Calculated properties

Calculations on TlNiIO6 [P312] with DFT-r2SCAN yield a largest spin moment within a sphere of 1.62 μB.

With DFT-r2SCAN, we obtain for MoMnSb [F-43m] a largest spin moment within a sphere of 0.93 μB.

Calculations on HfCrTlSe$_4$ [P2/m] with r2SCAN+rVV10 yield a largest spin moment within a sphere of 2.92 μB.

Calculations on CrPd6Sb [P4/mmm] with DFT-r2SCAN yield a largest spin moment within a sphere of 3.47 μB.